[RPBE] (0001) alpha-Ta2C surface in P-3m1, #164 (remark: on (0001), next to Ta): barrier to splitting adsorbed H2 in RPBE = 0.10 eV, transition-state energy for splitting H2 in RPBE = -0.30 eV, energy of H2's fragments side by side in RPBE = -2.03 eV
[RPBE] (112) TmPtGa5 surface in P4/mmm, #123 (remark: on (112), next to Pt): barrier to splitting adsorbed H2 in RPBE = 0.54 eV, transition-state energy for splitting H2 in RPBE = 0.46 eV, energy of H2's fragments side by side in RPBE = 0.13 eV
[RPBE] (0001) MoNiP2 surface in P63/mmc, #194 (remark: on (0001), next to Ni): barrier to splitting adsorbed H2 in RPBE = 0.36 eV, energy of H2's fragments side by side in RPBE = -0.25 eV
[RPBE] Mn7ZnN2 in P4/mmm, (001) surface (remark: on the MnZn side of (001), next to Mn): barrier to splitting adsorbed H2 in RPBE = 0.19 eV, transition-state energy for splitting H2 in RPBE = 0.02 eV, energy of H2's fragments side by side in RPBE = -0.05 eV